DFT results

Crystal & Space group & System & Method & Remark & Result \\
\hline
monoclinic HfO2 & P21/c & S on O's site next to interstitial F, charge -1, on the O site with 3 Hf at 2.04 to 2.14 Å, atom: Hf with 6 O at 2.04 to 2.38 Å, 1 F at 2.14 Å and 1 S at 2.41 Å, 2.1 Å from the defect & r2SCAN ΔSCF & such values missed their lab check, which had only other elements; the frozen core may make Hf's shifts 10 to 20% too large & ΔBE(Hf 4f) vs. defect-free bulk -0.51 eV; Hf 4f initial-state CLS vs. defect-free bulk -0.34 eV; final-state contribution to the Hf 4f core-level shift relative to the perfect crystal -0.17 eV \\
aqueous [In(C2H3N3)(H2O)5]³⁺ & - & octahedral, singlet, ligand bound by 1 ring N, protonated at ring N; ligand, in any protonation state: 1,2,4-triazole & B3LYP-D4/C-PCM with 12 explicit outer waters & a structure keeps a stray imaginary mode & ⟨r(In–N_ring)⟩ 2.218 Å; mean In–O(H2O) bond length 2.206 Å; number of hydrogen bonds donated to outer-sphere water molecules 10; number of H-bonds accepted by the solute from the outer waters 1 \\
F on O's site in amorphous Ga2O3 & - & at an O site originally bonded to Ga at 1.82 Å, Ga at 1.91 Å, Ga at 1.95 Å, Fermi level at the conduction band minimum, against ½F2 and ½O2 & HISS & a learned potential made the glass; not checked against measurements; one site in one model & formation energy in charge state +1 0.52 eV \\
bare TiN(100) & - & reaction Hf(NMe2)4 → C8H23HfN4* + H* (by C-H scission, on the surface's metal atoms; Hf(NMe2)4 = tetrakis(dimethylamido)hafnium) at a full inhibitor layer of butanal (bound by butanal → C4H7O* + ½ H2; 5.6 per nm²), less one molecule per cell,, 1.78 nm² cell, gas at 10 Pa & transition-state theory on rev-vdW-DF2//r2SCAN+rVV10 & not checked against measurements; a higher saddle may lie on the way; an unconfirmed saddle; assumes that the H is carried off; with estimated vibrations & common logarithm of the net per-site reaction rate in s⁻¹ at 150 °C, competition from other reactions ignored -30.6; common logarithm of the net per-site reaction rate in s⁻¹ at 250 °C, competition from other reactions ignored -26.3; common logarithm of the net per-site reaction rate in s⁻¹ at 350 °C, competition from other reactions ignored -23.3 \\
α-alumina & - & carbon at an interstitial site & DD-RSH-CAM & a lower state may be missing; the host's gap may be too wide; this method missed its lab check & (4+/2+) defect level above the top of the valence band 4.66 eV; (4+/2+) defect level below the bottom of the conduction band 5.32 eV; (2+/0) defect level above the top of the valence band 5.96 eV; (2+/0) defect level below the bottom of the conduction band 4.02 eV; acceptor ionization energy (0/−) 6.20 eV; (0/−) defect level below the bottom of the conduction band 3.78 eV \\
hydrolytic cleavage of the Ge–F bond of [GeF$_4$–F]⁻ by aqueous acid (H$_3$O⁺) & - & microsolvated by 3 extra waters, 1 mol/L etchant, associative route & ωB97M-V/SMD//B3LYP-D4 & this method missed its lab check; a structure keeps a stray imaginary mode & first transition-state free energy referenced to the reactants at infinite separation (germanium–oxygen bond formation, 25 °C) 33.3 kJ/mol \\
H interstitial near the interface between HfO$_2$/SiO$_2$ and Si$_{0.75}$Ge$_{0.25}$(001) strained to Si & - & interface 4: Si$_{0.75}$Ge$_{0.25}$(001)/SiO$_2$, lower Si$_{0.75}$Ge$_{0.25}$ face, 0.5 Å into Si$_{0.75}$Ge$_{0.25}$, coordination: 1 Si (q = +1), 1 Si (q = -1) & HSE06 hybrid DFT & one site in one model; a metastable level; this method missed its lab check & defect transition level (0/-1) above E$_V$ of Si$_{0.75}$Ge$_{0.25}$ 0.23 eV; (0/-1) charge transition level below the CBM of Si$_{0.75}$Ge$_{0.25}$ 0.68 eV; Fermi level above the amorphous HfO$_2$ VBM at which charge states 0 and -1 have equal formation energy 3.74 eV; (0/-1) charge transition level below the CBM of amorphous HfO$_2$ 1.82 eV; Fermi level above the amorphous SiO$_2$ VBM at which charge states 0 and -1 have equal formation energy 4.31 eV; (0/-1) charge transition level below the CBM of amorphous SiO$_2$ 3.17 eV \\
cyclo[CCCCHCHCH]_ad → CCHCHCHCC_ad on the (211) surface of Ir & - & - & optB88-vdW//rev-vdW-DF2 & the same calculation in rev-vdW-DF2 missed its lab check & activation barrier relative to the adsorbed reactant 1.08 eV \\
alpha-quartz silica & - & complex of nitrogen replacing oxygen and boron replacing silicon, charge +1, spin 1/2, about C1 symmetry, nucleus: O with 1 B at 1.33 Å and 1 Si at 1.64 Å, 2.44 Å from the atom with the most spin & PBEsol on HSE06 geometries & - & isotropic hyperfine interaction with the oxygen-17 nucleus -2.39 MHz; ¹⁷O anisotropic hfi parameter (A∥ − a)/2 -5.57 MHz; nuclear quadrupole coupling constant of ¹⁷O -5.26 MHz; ∫(ρ↑ − ρ↓) dV over the atom's Voronoi cell 0.031 electrons \\
O2 adsorbed on 4H-SiC(0001), with one H on each top Si atom & - & coverage 1.02 per nm², intact & r2SCAN+rVV10 & at best metastable, as a reacted form is lower in r2SCAN+rVV10 & minimum nonbonded O(ads)···H(surf) distance 2.96 Å; largest Δr(O–O) upon adsorption 0.001 Å \\
wurtzite CoO(0001) with 5.7 bridging OH per nm² (a model of cobalt's native oxide) & - & full inhibitor layer of pyridine (bound by pyridine → pyridine*), 1.40 nm² cell, 2.8 molecules per nm² & HSE06-D3(BJ)//r2SCAN+rVV10 & r2SCAN+rVV10 missed its lab check on layers' densities and losses; this layer may not form & average ΔE of reaction per molecule -1.09 eV \\
the gas-phase reaction SbH2(OH) → SbH + H2O & - & - & ωB97M(2)//PBE0-D3(BJ) & not checked against measurements & ΔH(298 K) of reaction 89.5 kJ/mol \\
Nb$_5$Ni$_4$P$_4$ & I4/m & r2SCAN-relaxed structure & r2SCAN + SOC + Boltzmann transport with a constant mean free path & not checked against measurements & transverse Lorentz-force magnetoresistance Δρ/ρ (mean over three axes, B × MFP = 100 T nm) 2.4 %; transverse Lorentz-force magnetoresistance Δρ/ρ (mean over three axes, B × MFP = 1000 T nm) 63 %; orbital contribution to the longitudinal magnetoresistance at Bλ = 100 T nm, averaged over x, y and z 1.1 %; orbital contribution to the longitudinal magnetoresistance at Bλ = 1000 T nm, averaged over x, y and z 23 % \\
unimolecular decomposition Si$_2$H$_4$⁻ → H⁻ + Si$_2$H$_3$ in vacuum & - & parent molecule: disilene & ωB97M-V//ωB97X-D3(BJ) & not checked against measurements & E$_{diss}$ at 0 K 3.71 eV \\
gaseous Ga(OH)3 & - & name: trihydroxogallium & ωB97M-V//ωB97X-D3(BJ) & - & cation energy change on optimisation from the neutral molecule's geometry -0.81 eV \\
low-density a-InGaZnO$_4$ model with ρ = 4.75 g·cm⁻³ & - & Ga atom (bonded to 4 O; 3.96 Å from the defect) at an O vacancy (charge +2; the missing O was bonded to 2 In and 1 Ga; nearest metals In at 1.9 Å, In at 2.5 Å, Ga at 2.7 Å, Ga at 3.4 Å and In at 3.8 Å) & r2SCAN meta-GGA & such values missed their lab check; a learned potential made the glass & gallium-71 quadrupolar coupling C_Q 13.2 MHz; EFG tensor asymmetry 0.70 \\